Simulation summary

According to HSE06, a substitutional Sb dopant neighboring a Ge vacancy in diamond-cubic Ge (at the measured lattice, charge 0, spin 1/2, about Cs symmetry, nucleus: Ge with 3 Ge at 2.47 to 2.57 Å, 3.64 Å from the atom with the most spin, mean of 2 alike) has a net spin on the atom (in its Voronoi cell) of 0.016 electrons, a net s spin on the atom (in its PAW sphere) of 0.004 electrons and a net d spin on the atom (in its PAW sphere) of 0.002 electrons. At the PBEsol level, the band of the antisymmetric Al-N stretch of NH bonded to three Al (one mode per cell) at the reacting site before the step N-H* + MoO2Cl2 → N-MoO2Cl* + HCl on saturated AlN(10-10) with one Al–NH2 bond per topmost Al and one N–H bond per topmost N (cell area 0.9 nm²) (remark: not checked against measurements; less sure, as it couples to atoms that were held; rough, from few k-points) shows an infrared intensity (per cell, summed over both in-plane directions) of 330 km/mol. According to HSE06, polar orthorhombic (Pca21) HfO2 with Sr on 3.12% of the cation sites and W on 3.12% of the cation sites (fully relaxed, single Hf30SrWO64 SQS) (remark: not checked against measurements) has a mean optical permittivity of 4.44. According to HSE06, Sn at an interstitial site in α-quartz GeO2 (lowest-energy state along the hop path) (remark: depends on the cell's size; a rival form or path lies close; not checked against measurements) has a lowest principal value of the elastic dipole (positive if it expands the crystal) (charge +4, Fermi level at the valence band top) of -11.0 eV, a middle principal value of the elastic dipole (positive if it expands the crystal) (charge +4, Fermi level at the valence band top) of -6.6 eV and a highest principal value of the elastic dipole (positive if it expands the crystal) (charge +4, Fermi level at the valence band top) of -2.0 eV. According to rev-vdW-DF2//r²SCAN+rVV10, the reaction O-H* + BCl3 + MeNH2 → O-BCl2* + MeNH2·HCl (first ligand exchange) on (101) surface of α-cristobalite SiO2 with 4.9 Q³ silanols per nm² (1.63 nm² supercell) (remark: r2SCAN+rVV10 missed its lab check on barriers; a barrierless path may exist; a higher saddle may lie on the way; the saddle covers only a later part of the step) has an activation barrier (from the start of the path) of 0.20 eV, a transition-state energy (relative to the separated reactants) of -2.33 eV and an overall barrier (largest rise from any state to a later one, desorption included) of 1.39 eV. According to r²SCAN+rVV10, Mg/Mo co-doped rocksalt AlN with 37.5% Mg and 12.5% Mo on the cation sites (fully relaxed, single Al24Mg18Mo6N48 SQS) (remark: the same calculation in HSE06 missed its lab check) has a theoretical band gap (counting any defect levels) of 0.8 eV. At the ωB97M-V with measured sublimation enthalpies and rev-vdW-DF2's formation energy of the solid level, the reaction 3 Al(CH3CH(CH2)CH3)3(g) + Ni(CH2CHCH2)2(g) → NiAl(s) + 2 Al(CH3CH(CH2)CH3)2(CH2CHCH2)(g) + 5 CH3C(CH2)CH3(g) + 5/2 H2(g) (remark: this method missed its lab check) shows a reaction enthalpy at 298 K of 0.70 eV. According to rev-vdW-DF2, the reaction Ni(CH2CHCH2)(Cp)* → Ni(Cp)* + CH2CHCH2* on Ni/Si-terminated NiSi(111) precovered with 4.3 I per nm² (surface cell area 1.16 nm²) (remark: this method missed its lab check on clean surfaces' barriers; the layer rearranges into a higher form than its reference, and a lower one may exist; the clean surface was searched harder than the layer; it binds differently on the clean surface) has an energy of the transition state less that on the clean surface, both relative to the gas of 1.72 eV.